{"formula": "Pm-3m RbHgF3(110) on P21/c SrNb2O6(010)", "xc": "r²SCAN+rVV10 with HSE06 band edges", "valence band discontinuity ΔE_v (positive if higher in RbHgF3) [eV]": 0.33, "conduction band discontinuity ΔE_c (positive if higher in RbHgF3) [eV]": -1.96}
{"formula": "tetragonal SrO2(001)/monoclinic Cu2SiS3(010) heterointerface", "xc": "r²SCAN+rVV10 with HSE06 band edges", "valence band discontinuity ΔE_v (positive if higher in SrO2) [eV]": -0.13, "conduction band discontinuity ΔE_c (positive if higher in SrO2) [eV]": 2.07}